ZnTe doped to 10^20.15 cm⁻³ with arsenic, grown at 1000 °C in 10^−1 bar of hydrogen with the anion chemical potential a fraction 0.2 of the way from the anion-poor to the anion-rich limit, and subsequently annealed at 450 °C by r2SCAN → log₁₀ of the free-hole density n$_h$ in cm⁻³ 20.15, log₁₀ of the solubility C$_{sol}$ in cm⁻³ 20.50, supersaturation Δμ -0.220 eV